| Compound | Symmetry | Case | Theory | Remark | Total spin magnetic moment of the cell [μB] | Highest spin magnetic moment among all atomic sites [μB] |
|---|---|---|---|---|---|---|
| WMo3SSe7 | P3m1 | V substituting for Mo (site 1 of 3), 1 in 12 | N12 | doubtful: the moment doesn't fit the electron count, so bands are partly filled on this k-mesh | 0.750 | 0.287 |